Calculated properties

## ordered Sn0.4Si0.6 [Cm], neutral Si monovacancy (site 1 of 6), supercell of 30 atoms, under silicon-rich conditions
MACE-MPA-0 (machine-learned potential) results
E_f: -0.62 eV

## C15 V2Hf, neutral vanadium antisite on the Hf site, supercell of 24 atoms, under vanadium-rich conditions
DFT (r2SCAN) results
E_f: 0.49 eV